Calculated properties

With r2SCAN, we obtain for LaY2Ni (Cmcm, orthorhombic) a principal component of the electric field gradient at the lanthanum site of -9.04 ×10²¹ V/m², a quadrupole asymmetry parameter for lanthanum of 0.64, an unsigned quadrupole coupling constant (QCC) of La of 45.0 MHz, a max. NQR freq. (La) of 9.24 MHz, a principal component of the electric field gradient at the yttrium site of -1.55 ×10²¹ V/m² and a quadrupole asymmetry parameter for yttrium of 0.54.